DFT results

Ni2Zr2Ca [#139] / r²SCAN / energy of formation: -0.16 eV per atom
AlMgCu6 [#225] / EAM (force field) / lowest optical phonon at the zone centre (negative if imaginary): 35.15 cm⁻¹